Computed values

When an a-HfO2 surface prepared with 6.7 OH per nm² and then dosed to an uptake of 1.7 HCl per nm² (simulation cell with a 1.20 nm² cross-section parallel to the surface) is calculated with r2SCAN+rVV10 (remark: one patch of a glass that a learned potential made), the no. of broken back bonds (whole cell) is 0.0.
When initially bare Al(100), after adsorbing 6.3 H per nm² (1.27 nm² cell) is calculated with r2SCAN+rVV10, the no. of broken back bonds (whole cell) is 0.0.
We ran r2SCAN+rVV10 on O/W(110) with 7.1 O atoms nm⁻² adsorbed on the originally clean surface (simulation cell with a 0.85 nm² cross-section parallel to the surface) and found that its no. of broken back bonds (whole cell) is 0.0.
We ran r2SCAN+rVV10 on Si(111), H-capped at every top Si atom, with I in place of 7.8 H per nm² (simulation cell with a 1.15 nm² cross-section parallel to the surface) and found that its no. of broken back bonds (whole cell) is 0.0.